Computed values

| formula | space group | case | method | remark | result |
|---|---|---|---|---|---|
| decomposition of surface-bound NH<sub>2</sub> to surface-bound NH and hydrogen adatom on Ru(10-11) | - | - | harmonic transition-state theory on RPBE//rev-vdW-DF2 | - | base-10 logarithm of the forward reaction rate constant in s⁻¹ at 200 °C 6.0; base-10 logarithm of the forward reaction rate constant in s⁻¹ at 300 °C 7.3; base-10 logarithm of the forward reaction rate constant in s⁻¹ at 400 °C 8.2; base-10 logarithm of the per-site reverse rate constant in s⁻¹ at 300 °C and unit coverages 2.1 |
| wurtzite Al<sub>0.75</sub>Sc<sub>0.25</sub>N doped with Hf (18.8% of cation sites), charge-compensated by cation vacancies (6.25% of cation sites) | - | fully relaxed Al<sub>24</sub>Sc<sub>12</sub>Hf<sub>9</sub>N<sub>48</sub> supercell, one special quasi-random structure | hybrid DFT (HSE06) | the same calculation in r2SCAN+rVV10 missed its lab check | squared thickness-mode coupling factor k_t² 30.9 % |
| aqueous complexation equilibrium TaOCl(OH)<sub>3</sub>(H<sub>2</sub>O)⁻ + H⁺ + Cl⁻ = TaCl<sub>2</sub>(OH)<sub>4</sub>⁻ + H<sub>2</sub>O | - | - | PBE0-D3(BJ)/SMD//B3LYP-D4 with no outer waters and a literature proton hydration energy | not checked against measurements, and ωB97M-V/SMD's mean absolute error on binding constants is 8.1 log units | base-10 logarithm of the equilibrium constant at 25 °C 9.9 |
| attack of H<sub>2</sub>SO<sub>4</sub>(aq) that breaks the Si–N bond of Si(NH<sub>2</sub>)<sub>3</sub>-N(SiH<sub>3</sub>)<sub>2</sub> (a cluster representing silicon nitride) | - | 3 extra explicit H2O, [preassociated etchant] = 1 M, associative mechanism | PBE0-D3(BJ)/SMD//B3LYP-D4 | this method missed its lab check; in ωB97M-V/SMD it lies below a neighboring minimum, so is no barrier from that side | Gibbs free energy of the second transition state (H transfer) relative to the separated reactants at 25 °C -51.9 kJ/mol |
| rock-salt GaN co-doped with 25 at.% Zn and 25 at.% Ti (cation basis) | - | fully relaxed Ga<sub>24</sub>Zn<sub>12</sub>Ti<sub>12</sub>N<sub>48</sub> supercell, one special quasi-random structure | r2SCAN+rVV10 | - | Bader charge of Ga (average) 1.74 e; Bader charge of Ti (average) 2.09 e; Bader charge of Zn (average) 1.20 e; Bader charge of N (average) -1.69 e |
| a free-standing (001) film of 12 cation layers cut from polar orthorhombic (Pca21) HfO2 | - | polar axis c, with 1 × (F⁻ added on the positive face and O replaced by F on the negative face) per 26 Å² cell | r2SCAN+rVV10 | not checked against measurements | mean d(M–F_2c) at the P⁺ surface 2.24 Å; mean Bader charge q<sub>B</sub> of μ_2-F at the surface on the positive side of the polarization -0.78 e; mean d(M–O_2c) at the P⁺ surface 2.01 Å; mean Bader charge q<sub>B</sub> of μ_2-O at the surface on the positive side of the polarization -1.29 e; mean d(M–O_3c) at the P⁺ surface 2.16 Å; mean Bader charge q<sub>B</sub> of μ_3-O at the surface on the positive side of the polarization -1.25 e |
| molybdenite (MoS<sub>2</sub>) | P6<sub>3</sub>/mmc, No. 194 | C substituting for S adjacent to Cl substituting for S, 2H polytype, at the measured lattice, charge -1, C3v symmetry, local vibrational mode: the 2nd highest of 2 | DFT (PBEsol) | - | ω<sub>harm</sub> 601 cm^-1 |
| β-phase Ga<sub>2</sub>O<sub>3</sub> (C2/m) at a doping level of 1.6×10²¹ cm⁻³ (Nb substituting for 4.17% of the Ga atoms) | - | ordered array of neutral impurities, 6 nearest-neighbor O, pure host's r2SCAN lattice, local symmetry C<sub>s</sub>, spin-orbit coupling neglected | LAK on r2SCAN geometries | not checked against measurements; dopant states pin the Fermi level, so the carrier count is an estimate | mean energy of the lowest majority-spin Nb d level in the conduction band (above the valence band edge) 4.00 eV; bottom of the lowest majority-spin Nb d level in the conduction band (above the valence band edge) 3.95 eV; top of the lowest majority-spin Nb d level in the conduction band (above the valence band edge) 4.05 eV; lowest majority-spin Nb d-level occupancy in the CB 78 %; share on Nb of the lowest majority-spin Nb d level in the conduction band 79 % |
| LiNbO3-type LiTaO<sub>3</sub> | - | Gd substituting for Li | DD-RSH-CAM | - | d<sub>min</sub>(Gd–O), q = +2 2.20 Å; distance of the Gd atom from the lattice site, charge +2 0.42 Å; d<sub>min</sub>(Gd–O), q = +1 2.19 Å; distance of the Gd atom from the lattice site, charge +1 0.41 Å |
| Al-doped polar orthorhombic Hf<sub>0.5</sub>Zr<sub>0.5</sub>O<sub>2</sub> (Pca2₁) with Al on 6.25% of cation sites and charge-compensating vacancies on 1.56% of O sites | - | 0% biaxially strained (111) film, disorder represented by a single Hf<sub>15</sub>Zr<sub>15</sub>Al<sub>2</sub>O<sub>63</sub> SQS, concerted polarization flip along the tetragonal pathway | DFT (LDA) | the same calculation in r2SCAN+rVV10 missed its lab check; the tetragonal structure is distorted; real films switch at far lower fields | forward intrinsic coercive field (maximum-slope estimate from the switching path) 8.3 MV/cm; intrinsic coercive field for backward switching, from the steepest slope of the energy path 5.7 MV/cm |
| amorphous SiO<sub>2</sub> with a surface OH density of 4.1 nm⁻² | - | C atom (in C4H12NSi; bonded to 3 H and C; one of 2 alike) of the adsorbed product of the step O-H* + SiH2(NEt2)2 → O-SiH2(NEt2)* + HNEt2, adsorbate coverage of 0.69 per nm² | HSE06 ΔSCF on r2SCAN+rVV10 geometries | not checked against measurements; one small patch, and a learned potential made the glass; the surface is metastable, as it has a lower form; the product may have lower forms | core-level C 1s binding-energy shift (relative to C bonded to 3 H and C in gaseous SiH2(NEt2)2) -0.03 eV |
| isolated slab with 8 metal-atom layers built from bulk ferroelectric Pca21 ZrO<sub>2</sub> in the (101) orientation | - | polar axis ∥ c, O→N substitution on the (+) face and H⁺ added on the (−) face, 1 each per cell (37 Å²) | HSE06 on r2SCAN+rVV10 geometries | not checked against measurements; sensitive to the arrangement of H | vacuum level difference between the polar faces (positive minus negative) 0.54 eV; change in ionization potential relative to the bare film (from the bulk VBM, averaged over both surfaces) -0.57 eV |
| Hf | P63/mmc | N migration by the interstitial mechanism, in the fastest direction, nearly isotropic, under 1 bar each of NH3 and H2, as if the solution stayed dilute and no compound formed | PBEsol + harmonic transition-state theory on rescaled r2SCAN geometries and vibrations | the same calculation in r2SCAN missed its lab check on diffusivities; beyond the dilute limit, so only a formal value | log10 P (permeability in atoms/m/s, T = 100 °C) 29.9; log10 P (permeability in atoms/m/s, T = 400 °C) 27.2; log10 P (permeability in atoms/m/s, T = 800 °C) 26.2 |
| clean W(110) | - | reaction Ta(NMe2)5 → Ta(NMe2)4* + NMe2* (Ta(NMe2)5 = pentakis(dimethylamido)tantalum) at a full inhibitor layer of bis(dimethylamino)dimethylsilane (bound by SiMe2(NMe2)2 → SiC4H12N* + C2H6N*; 1.3 per nm²), less one molecule per cell,, 1.48 nm² surface unit cell, gas-phase pressure of 10 Pa | transition-state theory on rev-vdW-DF2//r2SCAN+rVV10 | not checked against measurements; its electronic state is in doubt; with estimated vibrations | Arrhenius activation energy of the surface reaction starting from the adsorbed state at 250 °C 0.98 eV; log10[k(250 °C)/s⁻¹] for the adsorbed precursor state reacting 0.2 |
| gaseous NiI2 | - | name: nickel diiodide | ωB97M-V//ωB97X-D3(BJ) | not a one-electron transition, so may not be a spectrum's first strong band | change in anion energy upon geometry optimization from the neutral structure -0.04 eV |
| reduced-density amorphous InGaZnO<sub>4</sub> (ρ = 4.75 g cm⁻³) | - | O atom (bonded to 3 In and 1 Ga; 2.99 Å from the defect) at interstitial H (charge +1; as a hydroxyl; nearest metals Zn at 2.5 Å, In at 2.6 Å, Zn at 2.6 Å, In at 2.8 Å and In at 3.0 Å) | HSE06 on r2SCAN geometries | such values missed their lab check; a learned potential made the glass | C_Q(¹⁷O) -4.29 MHz |
| amorphous In-Zn-O with In:Zn = 2:1 | - | O atom (bonded to 3 In at 2.13 to 2.16 Å), sample 2, generated by quenching, no defect introduced | r2SCAN with semicore states | such values missed their lab check; a learned potential made the glass | C_Q(¹⁷O) 5.02 MHz |
| amorphous Al<sub>2</sub>O<sub>3</sub> with a surface OH density of 7.2 nm⁻² | - | N atom (bonded to 2 C and Si; one of 2 alike) of intact adsorbed SiH(NMe2)3, adsorbate coverage of 0.90 per nm² | r2SCAN ΔSCF on r2SCAN+rVV10 geometries | its lab check passed, but had no case like this; one small patch, and a learned potential made the glass; the surface is metastable, as it has a lower form | N 1s XPS peak position on a binding-energy scale zeroed at the adsorbate-free surface's vacuum level and calibrated with one measured line 404.42 eV |
| SiCl<sub>3</sub>I(ads) → SiCl<sub>3</sub>(ads) + I(ads) on Si-terminated tetragonal WSi<sub>2</sub>(112) | - | - | rev-vdW-DF2 | not checked against measurements | reaction energy with each species adsorbed separately -1.65 eV |
| fluorine incorporated in place of oxygen in an amorphous In-Zn-O network (In-to-Zn ratio of 5 to 1) | - | O site originally coordinated by two Zn at 1.97 and 2.01 Å and two In at 2.16 and 2.18 Å | DFT (r2SCAN) | a learned potential made the glass; not checked against measurements; one site in one model; in a larger cell the conduction band may take its electrons | (+/-) transition level below the conduction band -1.47 eV |
| reaction Rh(O)H<sub>2</sub>(g) + e⁻ → Rh(O)H⁻(g) + H(g) | - | - | B2GP-PLYP-D3(BJ)//ωB97X-D3(BJ) | not checked against measurements; a ground state's spin is unsure | thermodynamic energy threshold E<sub>thr</sub> at 0 K 0.41 eV |
| zinc-blende BP | F-43m | Cr on B's site, neutral, 3 unpaired electrons | HSE06 (partly with r2SCAN force constants) + T-matrix and Boltzmann transport | the same calculation in r2SCAN missed its lab check; leaves out scattering by the defect's spin or reorientation; rough, as it's largely extrapolated to long waves; rough, as its electronic state depends on the k-points; rough, as an atom is too loosely held to be harmonic | k<sub>L</sub> (300 K, defect conc. 1e21 cm⁻³) 14.4 W/m-K |
| amorphous In-Ga-Zn oxide (In:Ga:Zn = 2:2:1) | - | O atom (bonded to 2 In and 1 Ga at 1.81 to 2.50 Å), defect-free, quenched sample 3 | LAK on r2SCAN geometries | such values missed their lab check; a learned potential made the glass | C_Q(¹⁷O) 5.28 MHz |
| aqueous-phase scission of the silicon–germanium bond in Si(GeH<sub>3</sub>)<sub>3</sub>-GeH<sub>3</sub> (a molecular model for SiGe) by HF | - | extra explicit waters: 3, etchant: 1 M, mechanism: associative | LC-ωPBE-D3(BJ)/SMD//B3LYP-D4 | this method missed its lab check; rough, as its top isn't a saddle; ωB97M-V's barriers for Ge and SiGe are far above those from measured etch rates | overall free-energy barrier ΔG‡ (25 °C, largest climb from the reactants or any earlier minimum) 144.1 kJ/mol; log10 of the pseudo-first-order Eyring rate constant per bond in s⁻¹ at 25 °C and 1 mol/L etchant -12.4 |
| gaseous W(NH2)3⁻ | - | triplet, anion of: triamidotungsten | PBE0-D3(BJ)//ωB97X-D3(BJ) | the singlet is spin-contaminated, so the true gap is probably about twice this | ΔE<sub>elec</sub>(singlet − triplet) 0.47 eV |
| Si3Ge (P-4m2) with Bi on 0.694% of the Si sites (2.5×10²⁰ cm⁻³) | - | ordered alloy, periodic array of neutral dopants, site beside 2 Si and 2 Ge, at the undoped r2SCAN lattice, site symmetry mm2, no spin-orbit coupling | LAK on r2SCAN geometries | not checked against measurements; another form is close in energy, and other methods may prefer it | energy of the conduction valley at 0.33 of the way from Γ to Z relative to the band edge (undoped host) 0.156 eV; change on doping in the energy of the conduction valley at 0.33 of the way from Γ to Z relative to the band edge -0.023 eV |
| cobalt silicide (CoSi<sub>2</sub>) | Fm-3m, No. 225 | Nb interstitial defect | PBEsol + defect scattering theory | not checked against measurements | residual resistivity per atomic percent in the dilute limit 9.76 μΩ cm per at.% |
| gas-phase dissociative ionization e⁻ + InCl3(PMe3) → InCl2(PMe3) + Cl⁺ + 2 e⁻ | - | - | ωB97M-V//ωB97X-D3(BJ) | not checked against measurements | thermodynamic energy threshold E<sub>thr</sub> at 0 K 17.05 eV |
| clean Si(100)-p(2×2) with buckled dimers | - | surface Si atom (bonded to 3 Si, and to Cl of the adsorbate; 0.4 Å below the adsorbate-free surface's top heavy atom) beside reacted SiCl2 (split into ClSi (on Si) and Cl (on Si)), adsorbate coverage of 0.85 per nm² | PBEsol ΔSCF on r2SCAN+rVV10 geometries | its lab check passed, but had no case like this; other products may be lower | Si 2p3/2 XPS peak position on a binding-energy scale zeroed at the adsorbate-free surface's vacuum level and calibrated with one measured line 105.10 eV; Si 2p3/2 binding energy shift relative to the substrate peak 0.76 eV |
| the gas-phase silylation MoO2F2 + SiH4 → MoO2(SiH3)F + HF | - | - | PBE0-D3(BJ)//ωB97X-D3(BJ) | not checked against measurements; a species has a lower, rearranged form | reaction enthalpy ΔH<sub>r</sub> (298 K) 101.3 kJ/mol |
| a-Si<sub>3</sub>N<sub>4</sub> with an areal density of 4.3 per nm² for NH<sub>2</sub> and 4.3 per nm² for NH | - | reaction N-H* + Zr(NMe2)4 → N-Zr(NMe2)3* + HNMe2 (Zr(NMe2)4 = tetrakis(dimethylamido)zirconium), 1.16 nm² surface unit cell, gas-phase pressure of 10 Pa | transition-state theory on ωB97M-V//r2SCAN+rVV10 | r2SCAN+rVV10 missed its lab check on sticking probabilities; crowded by its periodic images; includes a surface proton's move; its edge-sharing tetrahedra may be unusually reactive; one patch of a glass that a learned potential made; the slab has a lower form | decadic logarithm of the reverse reaction rate constant, k in s⁻¹, at 250 °C 12.3 |
| the second transition state in the aqueous cleavage of the Si-N bond of Si(OH)3-NH2 (a cluster model of silicon nitride) by F⁻ | - | 3 further explicit waters, etchant at 1 mol/L, associative path; at this point: H transfer | B3LYP-D4/C-PCM | - | silicon–nitrogen separation along the bond to the leaving group 1.852 Å; imaginary frequency magnitude 989 cm^-1 |